Relaxed structures from a DFT study of these cases:
- C on Ga's site with added H near the interface of Si3N4 on the polar faces of GaN
- C on Ga's site near the interface of Si3N4 on the polar faces of GaN

They can include metastable forms and reference structures, such as a clean host or a free molecule. Learned potentials proposed many of the starting structures, and made any amorphous part.

A periodic cell (CGa74H22N146Si50, charge -1, net moment 1 μB), relaxed in r2SCAN:
293
Lattice="11.4786 0 0 -0.4415 11.4701 0 -0.2932 -0.2245 23.9293" pbc="T T T"
H 7.285 10.262 0.023
N 10.168 1.222 0.446
N 0.035 6.619 0.544
N 9.186 4.395 0.685
N 1.693 0.416 0.836
N 7.002 1.946 0.795
N 3.845 2.701 0.845
N 0.768 3.556 0.838
N 6.14 4.963 0.773
N 2.174 8.84 0.832
N 10.547 9.62 0.788
N 4.306 11.08 0.781
N 3.064 5.757 0.862
N 8.311 7.338 0.932
N 5.273 8.062 0.898
N 7.43 10.384 1.014
Ga 8.746 2.48 1.262
Ga 9.244 10.956 1.331
Ga 6.54 0.251 1.45
Ga 0.412 1.662 1.366
Ga 5.701 3.15 1.416
Ga 10.954 4.858 1.425
Ga 4.757 6.243 1.422
Ga 1.791 7.011 1.369
Ga 10.142 7.824 1.358
Ga 0.85 10.167 1.396
Ga 3.376 0.886 1.464
Ga 2.589 4.069 1.476
Ga 7.853 5.543 1.473
Ga 3.924 9.323 1.494
Ga 7.007 8.596 1.569
N 0.365 1.704 3.344
N 8.81 2.464 3.275
N 10.977 4.795 3.342
N 10.118 7.814 3.315
N 9.235 10.904 3.306
N 6.547 0.163 3.403
N 3.479 0.915 3.413
N 5.665 3.223 3.374
N 2.579 3.968 3.412
N 7.886 5.513 3.387
N 4.825 6.283 3.385
N 1.705 7.059 3.351
N 3.92 9.335 3.411
N 0.824 10.094 3.365
N 7.015 8.582 3.47
Ga 1.689 0.414 4.017
Ga 10.105 1.196 4.019
Ga 7.026 1.961 3.977
Ga 3.91 2.7 4.043
Ga 0.813 3.468 4.013
Ga 9.222 4.225 3.993
Ga 6.111 4.993 4.027
Ga 3.034 5.772 3.993
Ga -0.039 6.564 4.022
Ga 8.364 7.299 4.028
Ga 2.131 8.832 4.032
Ga 10.544 9.612 3.996
Ga 7.473 10.397 4.026
Ga 5.239 8.051 4.062
Ga 4.356 11.127 4.064
N 7.027 1.943 5.943
N 9.228 4.21 5.936
N 3.037 5.752 5.947
N 10.546 9.591 5.948
N 1.694 0.402 5.988
N 10.108 1.158 5.982
N 3.914 2.695 5.99
N 0.823 3.446 5.962
N 6.125 4.982 5.962
N -0.046 6.523 5.955
N 8.356 7.29 5.96
N 5.24 8.05 5.989
N 2.142 8.836 5.974
N 7.479 10.373 5.974
N 4.359 11.12 6.002
Ga 6.578 0.164 6.617
Ga 3.455 0.916 6.642
Ga 8.787 2.428 6.624
Ga 5.687 3.194 6.608
Ga 2.583 3.974 6.62
Ga 10.995 4.729 6.601
Ga 7.9 5.49 6.563
Ga 4.797 6.252 6.606
Ga 1.729 7.038 6.598
Ga 10.128 7.816 6.614
Ga 7.02 8.581 6.581
Ga 3.91 9.329 6.617
Ga 0.386 1.675 6.672
Ga 0.813 10.093 6.672
Ga 9.246 10.841 6.673
N 11.005 4.7 8.528
N 7.897 5.482 8.492
N 4.809 6.235 8.544
N 1.751 7.037 8.515
N 10.132 7.798 8.539
N 7.019 8.579 8.515
N 3.926 9.315 8.547
N 6.568 0.15 8.569
N 3.453 0.91 8.594
N 0.389 1.649 8.646
N 8.791 2.407 8.578
N 5.68 3.182 8.556
N 2.58 3.96 8.573
N 0.821 10.069 8.643
N 9.265 10.792 8.637
Ga 9.234 4.227 9.146
Ga 8.358 7.282 9.064
Ga 5.26 8.031 9.133
Ga 7.015 1.93 9.217
Ga 3.905 2.699 9.228
Ga 6.145 4.965 9.163
Ga 3.025 5.749 9.212
Ga -0.018 6.513 9.178
Ga 2.171 8.794 9.229
Ga 7.47 10.354 9.216
Ga 4.34 11.095 9.188
Ga 1.714 0.368 9.32
Ga 10.099 1.105 9.295
Ga 0.833 3.446 9.286
Ga 10.584 9.493 9.439
N 0.076 6.445 11.01
N 8.291 7.295 10.97
N 9.224 4.27 11.07
N 6.174 4.948 11.114
N 3.069 5.745 11.145
N 5.309 7.998 11.062
N 4.29 11.067 11.129
N 7.009 1.94 11.183
N 3.914 2.718 11.183
N 2.281 8.759 11.162
N 7.39 10.395 11.163
N 1.755 0.361 11.307
N 10.049 1.089 11.251
N 0.834 3.404 11.283
H 9.247 7.484 11.288
N 10.877 9.367 11.403
Ga 6.47 0.148 11.737
Ga 10.999 4.829 11.655
Ga 7.903 5.562 11.711
Ga 4.832 6.221 11.699
Ga 7.039 8.587 11.68
Ga 4.013 9.233 11.736
Ga 8.805 2.505 11.75
Ga 5.681 3.2 11.78
Ga 1.675 7.007 11.762
Ga 3.511 0.939 11.862
Ga 0.353 1.599 11.911
Ga 2.599 4.018 11.914
Ga 1.078 10.005 12.019
Ga 8.996 10.9 12.179
C 10.001 9.253 12.507
H 3.86 1.181 13.485
H 0.216 1.465 13.455
N 9.999 8.1 13.456
N 6.077 0.041 13.574
N 8.908 3.026 13.592
N 10.779 5.318 13.58
N 8.152 5.902 13.609
N 5.04 6.117 13.603
N 6.964 8.35 13.573
N 1.428 7.186 13.701
N 4.086 8.696 13.745
N 5.549 3.177 13.85
N 2.943 4.296 13.792
H -0.002 4.715 14.045
N 1.613 9.853 13.985
N 8.936 0.125 14.087
H 6.521 3.395 14.097
Si 9.164 4.663 14.086
Si -0.218 6.996 14.124
Si 8.415 7.564 14.072
H 4.302 9.639 14.108
Si 5.51 7.63 14.187
Si 4.547 4.674 14.345
H 0.4 2.721 14.404
Si 5.471 1.368 14.548
Si 2.412 8.366 14.471
H 9.251 11.086 14.591
Si 6.887 11.285 14.698
Si 8.744 1.82 14.792
N 0.523 3.444 15.121
Si 2.155 3.929 15.247
Si 0.885 10.634 15.247
N 7.139 1.478 15.332
N 1.49 0.843 15.519
N 10.657 10.678 15.683
N 3.344 2.754 15.849
N 9.191 4.396 15.751
N 8.484 7.964 15.801
N 4.594 0.458 15.924
N -0.404 6.891 15.93
N 5.703 7.673 15.906
N 6.538 10.217 15.948
N 10.056 1.894 15.957
N 4.691 4.848 16.084
Si 10.601 3.512 16.16
N 2.811 8.064 16.166
Si -0.136 0.844 16.28
Si 2.985 1.196 16.299
H 9.061 5.186 16.369
N 1.939 5.29 16.369
Si 7.035 8.636 16.423
Si 9.801 7.653 16.855
Si 4.379 7.946 16.9
N 1.286 10.06 16.896
Si 5.225 10.887 16.936
H 6.368 2.065 17.04
Si 4.514 3.361 16.98
Si 0.481 5.826 17.086
Si 3.427 5.416 17.189
Si -0.363 10.237 17.3
N 11.07 4.269 17.59
Si 2.502 9.182 17.594
N 4.239 9.585 17.556
N 5.662 2.373 17.723
H 6.799 6.071 17.818
N 2.563 1.379 17.945
N 10.297 8.956 17.937
N -0.154 0.35 18.008
N 9.386 6.484 18.042
N 4.055 6.712 18.095
N 7.095 8.79 18.143
N 6.843 0.143 18.179
N 3.469 4.027 18.195
H 2.003 0.647 18.352
N 0.595 6.791 18.548
H 8.753 2.173 18.643
Si 7.925 6.022 18.764
Si 2.653 2.758 18.943
Si 7.365 10.384 18.876
Si 10.065 3.921 19.03
Si 5.909 1.298 19.147
N 9.646 2.241 19.126
N 8.351 4.458 19.314
Si 10.559 6.547 19.33
N 2.097 8.867 19.333
Si 10.356 0.713 19.421
N 8.969 10.701 19.508
Si 10.102 9.322 19.639
Si 6.499 8.143 19.705
Si 4.266 6.293 19.814
Si 1.59 7.286 19.923
N 4.97 -0.042 19.951
N 1.274 3.045 19.967
N 3.79 2.329 20.138
N 10.923 5.019 20.055
N 5.416 4.921 20.168
N 7.496 6.876 20.229
N 2.548 5.879 20.259
N 9.891 7.788 20.3
N 4.892 7.938 20.264
N 6.633 9.77 20.31
N 6.394 2.501 20.36
Si 7.111 4.068 20.422
N 2.136 0.332 20.514
Si 1.109 4.675 20.605
N -0.036 9.904 20.601
Si 1.712 10.076 20.584
Si 3.769 0.761 20.797
Si 4.891 3.386 20.759
Si 4.775 9.752 20.797
N 10.984 0.948 21.138
Si 1.125 1.612 21.057
H -0.393 10.719 21.116
Si 8.691 7.381 21.458
H 0.15 8.241 21.518
N 0.693 7.378 21.555
N 3.133 9.882 21.674
Si 7.254 10.104 21.912
N 8.359 0.293 22.154
N 7.366 4.313 22.167
N 0.763 4.835 22.316
N 8.2 8.754 22.31
N 4.522 3.64 22.422
N 9.541 6.035 22.36
N 5.526 10.153 22.399
H 7.566 0.823 22.538
N 4.078 0.942 22.475
Si 9.804 1.261 22.506
N 1.679 2.309 22.539
N 10.123 3.038 22.524
H 5.5 6.119 22.583
Si -0.169 6.244 22.647
Si 8.97 4.399 22.838
Si 0.383 3.357 23.046
Si 5.794 4.719 22.954
Si 4.048 10.827 22.959
Si 3.432 2.406 23.053
H 1.935 8.616 23.74
H 10.183 9.383 23.697
H 7.964 7.255 23.849
H 5.021 7.889 23.808

A periodic cell (CGa74H22N146Si50), relaxed in r2SCAN:
293
Lattice="11.4786 0 0 -0.4415 11.4701 0 -0.2932 -0.2245 23.9293" pbc="T T T"
H 7.277 10.267 0.023
N 10.164 1.228 0.445
N 0.032 6.625 0.545
N 9.183 4.401 0.685
N 1.688 0.421 0.84
N 6.998 1.952 0.796
N 3.841 2.707 0.845
N 0.764 3.562 0.839
N 6.137 4.97 0.773
N 2.169 8.845 0.836
N 10.543 9.625 0.79
N 4.302 11.086 0.78
N 3.059 5.763 0.867
N 8.308 7.344 0.933
N 5.269 8.068 0.899
N 7.426 10.389 1.013
Ga 8.742 2.486 1.258
Ga 9.239 10.962 1.327
Ga 6.536 0.258 1.447
Ga 0.407 1.668 1.363
Ga 5.697 3.156 1.414
Ga 10.95 4.864 1.426
Ga 4.753 6.249 1.421
Ga 1.786 7.016 1.371
Ga 10.139 7.83 1.358
Ga 0.845 10.172 1.396
Ga 3.372 0.892 1.462
Ga 2.585 4.074 1.476
Ga 7.849 5.549 1.472
Ga 3.92 9.329 1.492
Ga 7.004 8.601 1.568
N 0.36 1.709 3.345
N 8.806 2.47 3.275
N 10.973 4.801 3.346
N 10.114 7.819 3.318
N 9.229 10.909 3.306
N 6.542 0.169 3.402
N 3.474 0.92 3.413
N 5.661 3.229 3.373
N 2.574 3.972 3.415
N 7.883 5.519 3.388
N 4.821 6.287 3.386
N 1.698 7.063 3.358
N 3.914 9.339 3.412
N 0.819 10.097 3.369
N 7.011 8.586 3.47
Ga 1.684 0.419 4.009
Ga 10.098 1.202 4.013
Ga 7.021 1.966 3.971
Ga 3.908 2.704 4.038
Ga 0.809 3.473 4.008
Ga 9.217 4.231 3.991
Ga 6.108 4.998 4.024
Ga 3.031 5.776 3.988
Ga -0.046 6.57 4.025
Ga 8.359 7.304 4.026
Ga 2.126 8.836 4.029
Ga 10.537 9.617 3.992
Ga 7.467 10.401 4.02
Ga 5.235 8.055 4.058
Ga 4.351 11.131 4.059
N 7.021 1.948 5.942
N 9.225 4.215 5.94
N 3.034 5.755 5.949
N 1.688 0.404 5.988
N 10.101 1.163 5.983
N 3.911 2.697 5.988
N 0.818 3.448 5.965
N 6.125 4.987 5.96
N -0.054 6.53 5.97
N 8.354 7.297 5.961
N 5.234 8.053 5.987
N 2.136 8.837 5.979
N 10.537 9.596 5.953
N 7.471 10.378 5.971
N 4.352 11.123 6
Ga 6.569 0.169 6.608
Ga 3.451 0.919 6.633
Ga 8.777 2.435 6.617
Ga 5.684 3.201 6.604
Ga 2.583 3.974 6.608
Ga 10.989 4.728 6.591
Ga 7.897 5.501 6.567
Ga 4.798 6.254 6.599
Ga 1.73 7.04 6.589
Ga 10.112 7.825 6.615
Ga 7.014 8.583 6.578
Ga 3.908 9.332 6.61
Ga 0.379 1.675 6.66
Ga 0.808 10.096 6.658
Ga 9.232 10.848 6.658
N 11.009 4.706 8.539
N 7.9 5.491 8.491
N 4.809 6.233 8.541
N 1.748 7.03 8.527
N 7.008 8.586 8.504
N 3.914 9.316 8.543
N 6.553 0.156 8.564
N 3.44 0.911 8.59
N 0.378 1.647 8.644
N 8.784 2.412 8.577
N 5.675 3.188 8.555
N 2.578 3.957 8.568
N 10.133 7.815 8.56
N 0.81 10.068 8.647
N 9.245 10.8 8.641
Ga 9.219 4.235 9.138
Ga -0.025 6.516 9.092
Ga 8.339 7.295 9.148
Ga 5.257 8.031 9.128
Ga 7.003 1.933 9.208
Ga 3.905 2.696 9.221
Ga 6.154 4.97 9.169
Ga 3.039 5.739 9.192
Ga 2.171 8.798 9.22
Ga 7.438 10.348 9.205
Ga 4.328 11.098 9.18
Ga 1.707 0.369 9.312
Ga 10.083 1.116 9.285
Ga 0.839 3.434 9.262
Ga 10.561 9.53 9.381
N 0.071 6.461 11.006
N 8.292 7.326 10.993
N 9.216 4.273 11.065
N 6.165 4.936 11.123
N 3.041 5.731 11.137
N 5.252 7.995 11.055
N 4.26 11.071 11.122
N 10.028 1.065 11.248
N 6.995 1.934 11.178
N 3.898 2.708 11.177
N 2.263 8.762 11.164
N 7.333 10.374 11.151
N 1.718 0.342 11.301
N 0.828 3.419 11.272
H 10.831 7.125 11.304
N 10.884 9.295 11.471
Ga 7.023 8.526 11.637
Ga 6.436 0.149 11.73
Ga 8.779 2.507 11.739
Ga 10.974 4.766 11.658
Ga 7.914 5.646 11.679
Ga 4.833 6.214 11.691
Ga 4.008 9.245 11.733
Ga 5.67 3.196 11.775
Ga 1.753 7.01 11.788
Ga 3.484 0.935 11.875
Ga 0.328 1.592 11.904
Ga 2.608 3.998 11.921
Ga 1.116 10.01 12.057
Ga 8.908 10.874 12.13
C 9.966 9.12 12.438
H 0.212 1.478 13.45
N 10.012 8.154 13.447
H 3.757 1.143 13.468
N 6.069 0.063 13.574
N 8.913 3.035 13.578
N 10.787 5.33 13.556
N 8.172 5.937 13.612
N 5.035 6.128 13.599
N 6.947 8.379 13.566
N 1.44 7.187 13.7
N 4.08 8.709 13.746
N 2.944 4.311 13.788
N 5.546 3.171 13.861
N 8.95 0.096 14.048
H -0.001 4.712 14.028
N 1.604 9.846 13.996
H 6.521 3.401 14.087
Si 9.154 4.675 14.078
Si 8.38 7.587 14.073
H 4.298 9.653 14.107
Si -0.187 6.972 14.155
Si 5.504 7.643 14.186
Si 4.547 4.685 14.349
H 0.408 2.73 14.398
Si 2.425 8.374 14.488
Si 5.519 1.388 14.582
H 9.259 11.07 14.58
Si 6.893 11.272 14.68
Si 8.767 1.815 14.768
N 0.522 3.468 15.1
Si 2.158 3.941 15.246
N 7.178 1.47 15.324
Si 0.898 10.646 15.261
N 1.499 0.855 15.513
N 9.2 4.406 15.739
N 10.666 10.684 15.674
N 3.344 2.772 15.848
N 8.49 7.994 15.789
N 4.61 0.485 15.925
N 10.072 1.898 15.93
N -0.406 6.906 15.921
N 5.704 7.683 15.903
N 6.541 10.227 15.945
Si 10.605 3.519 16.15
N 4.689 4.865 16.084
N 2.811 8.07 16.171
Si -0.127 0.851 16.279
Si 2.994 1.214 16.297
H 9.06 5.19 16.364
N 1.937 5.305 16.363
Si 7.032 8.649 16.425
Si 9.795 7.668 16.857
Si 4.384 7.955 16.904
N 1.29 10.068 16.898
Si 5.233 10.902 16.941
Si 4.514 3.377 16.984
H 6.387 2.096 17.058
Si 0.483 5.827 17.095
Si 3.424 5.43 17.191
Si -0.362 10.245 17.301
N 4.239 9.598 17.548
N 11.071 4.276 17.581
Si 2.505 9.192 17.605
N 5.666 2.393 17.725
H 6.8 6.078 17.811
N 2.566 1.392 17.939
N 10.296 8.965 17.932
N -0.155 0.359 18
N 9.386 6.49 18.032
N 4.054 6.724 18.096
N 7.095 8.8 18.14
N 6.841 0.157 18.178
N 3.464 4.04 18.192
H 2.024 0.651 18.356
N 0.593 6.802 18.542
H 8.739 2.183 18.663
Si 7.922 6.029 18.76
Si 2.655 2.768 18.944
Si 7.365 10.396 18.877
Si 10.063 3.929 19.029
N 9.649 2.249 19.113
Si 5.904 1.31 19.153
N 8.352 4.467 19.31
Si 10.557 6.555 19.328
N 2.096 8.875 19.334
Si 10.356 0.723 19.419
N 8.97 10.71 19.501
Si 10.1 9.331 19.641
Si 6.499 8.152 19.707
Si 4.266 6.302 19.818
N 4.968 -0.036 19.949
Si 1.588 7.295 19.926
N 1.277 3.054 19.966
N 10.925 5.026 20.047
N 3.799 2.333 20.127
N 5.415 4.929 20.165
N 7.496 6.883 20.224
N 2.546 5.887 20.256
N 9.887 7.796 20.294
N 4.891 7.947 20.262
N 6.634 9.778 20.309
N 6.398 2.51 20.362
Si 7.111 4.079 20.424
N 2.135 0.342 20.508
Si 1.11 4.682 20.607
N -0.037 9.913 20.597
Si 1.711 10.086 20.586
Si 3.768 0.767 20.796
Si 4.892 3.394 20.761
Si 4.774 9.759 20.798
N 10.982 0.957 21.133
Si 1.123 1.62 21.056
H -0.395 10.729 21.112
Si 8.69 7.388 21.457
H 0.146 8.248 21.515
N 0.689 7.385 21.551
N 3.131 9.891 21.673
Si 7.253 10.113 21.912
N 8.357 0.301 22.149
N 7.364 4.324 22.167
N 0.761 4.843 22.315
N 8.2 8.762 22.307
N 4.518 3.648 22.421
N 9.541 6.043 22.356
N 5.524 10.161 22.398
H 7.563 0.833 22.526
N 4.075 0.95 22.473
Si 9.8 1.269 22.505
N 1.676 2.316 22.538
N 10.121 3.045 22.522
H 5.495 6.127 22.583
Si -0.171 6.251 22.647
Si 8.968 4.407 22.838
Si 0.38 3.364 23.046
Si 5.79 4.728 22.955
Si 4.046 10.836 22.959
Si 3.429 2.414 23.053
H 1.929 8.62 23.742
H 10.18 9.387 23.698
H 7.962 7.259 23.85
H 5.017 7.894 23.808

A periodic cell (CGa74H22N146Si50, charge -2), relaxed in r2SCAN:
293
Lattice="11.4786 0 0 -0.4415 11.4701 0 -0.2932 -0.2245 23.9293" pbc="T T T"
H 7.196 10.318 0.011
N 10.154 1.227 0.438
N 0.026 6.618 0.544
N 9.177 4.396 0.681
N 1.679 0.424 0.822
N 6.982 1.96 0.78
N 3.83 2.708 0.841
N 0.758 3.557 0.834
N 6.124 4.973 0.764
N 3.051 5.764 0.844
N 2.159 8.848 0.813
N 10.528 9.627 0.764
N 4.294 11.086 0.782
N 8.291 7.345 0.91
N 5.247 8.069 0.872
N 7.401 10.402 0.995
Ga 8.725 2.491 1.249
Ga 10.123 7.83 1.334
Ga 9.219 10.964 1.3
Ga 0.397 1.67 1.353
Ga 5.683 3.163 1.41
Ga 10.943 4.861 1.416
Ga 4.74 6.252 1.412
Ga 1.782 7.019 1.355
Ga 0.832 10.174 1.372
Ga 6.516 0.273 1.45
Ga 3.361 0.894 1.453
Ga 2.577 4.08 1.469
Ga 7.837 5.55 1.453
Ga 6.981 8.608 1.531
Ga 3.906 9.331 1.483
N 0.345 1.732 3.319
N 8.778 2.494 3.254
N 10.956 4.813 3.326
N 1.688 7.077 3.329
N 10.092 7.83 3.288
N 0.803 10.113 3.339
N 9.203 10.93 3.272
N 6.511 0.194 3.391
N 3.46 0.94 3.396
N 5.638 3.248 3.363
N 2.558 3.995 3.405
N 7.857 5.531 3.362
N 4.799 6.308 3.374
N 6.978 8.604 3.429
N 3.896 9.357 3.396
Ga 1.667 0.442 3.982
Ga 10.078 1.23 3.977
Ga 6.997 1.987 3.969
Ga 3.886 2.723 4.037
Ga 0.792 3.494 4.004
Ga 9.198 4.255 3.978
Ga 6.084 5.019 4.02
Ga 3.011 5.798 3.996
Ga -0.055 6.582 3.992
Ga 8.322 7.322 3.985
Ga 2.111 8.849 4.01
Ga 10.515 9.636 3.954
Ga 7.433 10.417 3.986
Ga 5.211 8.075 4.057
Ga 4.326 11.146 4.061
N 1.671 0.453 5.937
N 10.079 1.223 5.925
N 6.989 1.976 5.927
N 9.201 4.259 5.915
N 6.088 5.018 5.949
N -0.062 6.549 5.917
N 8.296 7.321 5.902
N 2.118 8.858 5.944
N 10.504 9.628 5.899
N 7.421 10.404 5.919
N 3.883 2.73 5.979
N 0.797 3.49 5.95
N 3.005 5.796 5.951
N 5.201 8.087 5.981
N 4.319 11.146 5.997
Ga 10.069 7.82 6.511
Ga 6.539 0.194 6.61
Ga 3.424 0.952 6.638
Ga 0.361 1.712 6.638
Ga 8.748 2.481 6.594
Ga 5.656 3.233 6.607
Ga 2.559 4.015 6.617
Ga 10.966 4.77 6.592
Ga 7.862 5.533 6.556
Ga 4.769 6.293 6.616
Ga 1.694 7.082 6.608
Ga 6.984 8.617 6.572
Ga 3.869 9.357 6.639
Ga 0.801 10.141 6.588
Ga 9.18 10.911 6.562
N 10.057 7.783 8.403
N 8.743 2.479 8.534
N 5.645 3.225 8.546
N 10.981 4.764 8.532
N 7.856 5.522 8.466
N 1.695 7.095 8.545
N 6.975 8.633 8.49
N 0.786 10.141 8.519
N 9.165 10.918 8.491
N 6.524 0.187 8.559
N 3.417 0.953 8.584
N 0.368 1.706 8.603
N 2.559 4.018 8.567
N 4.775 6.285 8.552
N 3.851 9.346 8.57
Ga 10.449 9.56 9.027
Ga 9.188 4.289 9.136
Ga -0.089 6.594 9.124
Ga 8.303 7.324 9.139
Ga 10.061 1.195 9.217
Ga 6.978 1.969 9.2
Ga 3.876 2.741 9.227
Ga 6.122 5.011 9.178
Ga 2.996 5.809 9.222
Ga 5.228 8.086 9.167
Ga 7.435 10.387 9.206
Ga 4.298 11.129 9.193
Ga 1.671 0.398 9.31
Ga 0.814 3.495 9.259
Ga 2.061 8.879 9.29
N 10.729 9.326 10.8
N 0.004 6.541 11.036
N 8.24 7.315 10.969
N 10.034 1.249 11.146
N 9.191 4.329 11.053
N 6.129 4.964 11.116
N 5.25 8.058 11.091
N 4.276 11.103 11.13
N 6.98 1.96 11.165
N 3.889 2.769 11.177
N 0.826 3.507 11.249
N 3.004 5.815 11.164
N 2.173 8.865 11.246
N 7.414 10.412 11.159
N 1.744 0.433 11.286
H 10.766 7.191 11.388
Ga 6.472 0.15 11.729
Ga 8.762 2.575 11.717
Ga 10.946 4.83 11.681
Ga 7.886 5.664 11.715
Ga 4.816 6.261 11.708
Ga 7.078 8.562 11.691
Ga 5.662 3.225 11.776
Ga 3.963 9.275 11.777
Ga 3.497 0.984 11.855
Ga 0.339 1.676 11.856
Ga 2.595 4.064 11.928
Ga 1.68 7.09 11.853
C 10.636 9.915 11.913
Ga 9.04 11.047 12.049
Ga 1.058 10.122 12.281
H 0.193 1.534 13.402
H 3.835 1.165 13.461
N 6.099 0.015 13.571
N 8.92 2.972 13.58
N 10.809 5.215 13.596
N 8.103 5.814 13.636
N 5.039 6.102 13.611
N 7.024 8.312 13.604
N 10.06 7.895 13.664
N 2.96 4.274 13.812
N 1.44 7.159 13.775
N 4.125 8.654 13.785
N 5.573 3.148 13.864
N 8.975 0.065 14.043
H 0.005 4.568 14.02
H 6.55 3.385 14.08
Si 9.157 4.61 14.085
Si 8.506 7.483 14.093
N 1.8 9.86 14.138
Si -0.227 6.913 14.241
Si 5.564 7.604 14.198
H 4.318 9.595 14.156
Si 4.572 4.657 14.355
H 0.449 2.67 14.455
Si 2.464 8.313 14.54
H 9.292 11.004 14.516
Si 5.544 1.344 14.57
Si 6.926 11.213 14.675
Si 8.79 1.758 14.768
N 0.566 3.391 15.175
N 7.195 1.416 15.33
Si 2.187 3.903 15.278
Si 0.954 10.592 15.334
N 1.524 0.811 15.546
N 10.711 10.629 15.713
N 9.218 4.343 15.759
N 4.642 0.444 15.939
N 10.088 1.847 15.948
N 3.383 2.731 15.865
N 5.723 7.635 15.927
N 8.489 7.875 15.867
N -0.351 6.787 16.038
N 6.577 10.177 15.959
N 4.722 4.826 16.098
Si 10.623 3.469 16.181
N 2.837 8.002 16.239
Si -0.107 0.801 16.29
Si 3.026 1.173 16.307
H 9.072 5.142 16.361
N 1.972 5.239 16.424
Si 7.065 8.584 16.441
Si 9.827 7.586 16.883
Si 4.418 7.913 16.934
Si 5.265 10.855 16.939
Si 4.553 3.337 16.991
N 1.319 10.04 16.986
H 6.409 2.034 17.056
Si 3.47 5.391 17.214
Si 0.517 5.757 17.157
Si -0.345 10.198 17.336
N 11.084 4.204 17.631
Si 2.539 9.142 17.64
N 4.272 9.56 17.578
N 5.707 2.352 17.737
H 6.821 6.043 17.843
N -0.146 0.32 18.028
N 2.6 1.353 17.956
N 10.324 8.908 17.967
N 9.412 6.44 18.097
N 4.107 6.676 18.134
N 6.871 0.115 18.196
N 3.518 3.998 18.218
N 7.098 8.761 18.168
H 2.034 0.618 18.352
H 8.763 2.132 18.631
N 0.627 6.732 18.619
Si 7.943 5.992 18.792
Si 2.678 2.734 18.947
Si 7.383 10.349 18.892
Si 10.068 3.882 19.055
Si 5.936 1.268 19.158
N 9.636 2.2 19.15
N 8.359 4.424 19.34
Si 10.362 0.679 19.431
Si 10.577 6.507 19.375
N 2.133 8.826 19.378
N 8.986 10.661 19.53
Si 6.511 8.118 19.725
Si 10.123 9.285 19.658
Si 4.292 6.265 19.846
N 4.986 -0.065 19.967
N 1.295 3.02 19.972
Si 1.619 7.251 19.97
N 10.926 4.971 20.091
N 3.799 2.305 20.154
N 5.441 4.893 20.193
N 2.581 5.846 20.302
N 7.508 6.853 20.255
N 9.915 7.76 20.338
N 4.909 7.914 20.302
N 6.644 9.747 20.33
N 6.403 2.468 20.382
Si 7.118 4.037 20.438
N 2.15 0.306 20.525
Si 1.123 4.644 20.618
N -0.017 9.877 20.623
Si 1.728 10.05 20.603
Si 3.781 0.74 20.803
Si 4.902 3.358 20.769
Si 4.791 9.73 20.814
N 10.994 0.928 21.148
Si 1.135 1.589 21.057
H -0.375 10.696 21.13
Si 8.701 7.363 21.474
H 0.177 8.224 21.546
N 0.716 7.359 21.592
N 3.148 9.867 21.697
Si 7.269 10.087 21.923
N 8.366 0.28 22.149
N 7.366 4.295 22.18
N 0.774 4.82 22.329
N 8.212 8.738 22.327
N 4.52 3.631 22.426
N 9.546 6.017 22.371
N 5.539 10.146 22.417
H 7.567 0.814 22.512
N 4.083 0.935 22.482
Si 9.806 1.253 22.501
N 1.678 2.294 22.541
N 10.121 3.027 22.521
H 5.502 6.116 22.571
Si -0.163 6.226 22.656
Si 8.97 4.388 22.838
Si 5.788 4.716 22.946
Si 0.381 3.343 23.044
Si 4.055 10.823 22.965
Si 3.428 2.4 23.05
H 1.926 8.619 23.721
H 10.159 9.384 23.672
H 7.946 7.269 23.829
H 4.981 7.892 23.781
